DFT results

| Formula | Symmetry | System | Functional | Volume of the crystal at 900 K, by ab initio dynamics [Å³ per atom] |
|---|---|---|---|---|
| KCuHfS3 (potassium copper hafnium sulfide) | Cmcm | temperature: 900, phases: crystal | r2SCAN+rVV10 | 22.05 |